First-principles data

formula & space group & functional & superconducting critical temperature T_c (isotropic Migdal–Eliashberg, SOC included) [K] \\
\hline
KHg2Tl2 & I4/mmm & isotropic Eliashberg theory in PBEsol, with spin-orbit coupling & 3.3 \\
LiTl & Pm-3m & isotropic Eliashberg theory in PBEsol, with spin-orbit coupling & 1.7 \\